compound; system; method; remark; elastic modulus C44 [GPa]; elastic modulus C55 [GPa]; elastic modulus C66 [GPa]
polar orthorhombic HfO2 (space group Pca2_1) with 9.38% of the cations replaced by Sc and 9.38% by V; zero stress, single Hf26Sc3V3O64 SQS, single domain, axis 1 ∥ long axis, axis 3 ∥ P (fluorite reference); HSE; not checked against measurements; 79; 44; 62
polar Pca2₁ HfO2 with cation-site Y and anion-site H fractions of 3.12% and 1.56% respectively; zero stress, single Hf31YO63H SQS, single domain, axis 1 ∥ long axis, axis 3 ∥ P (fluorite reference); DFT-LDA; not checked against measurements; 94; 98; 139
polar orthorhombic Hf0.5Zr0.5O2 (space group Pca2_1) with 6.25% of the cations replaced by Zn and 6.25% by W; zero stress, single Hf14Zr14Zn2W2O64 SQS, single domain, axis 1 ∥ long axis, axis 3 ∥ P (fluorite reference); HSE; not checked against measurements; 84; 71; 103
polar orthorhombic (Pca21) Hf0.75Zr0.25O2 with Ge on 6.25% of the cation sites; stress-free, one quasi-random Hf23Zr7Ge2O64 cell, single domain, axis 1 the long one and 3 along the polarization as counted from fluorite; r²SCAN+rVV10; not checked against measurements; 88; 68; 113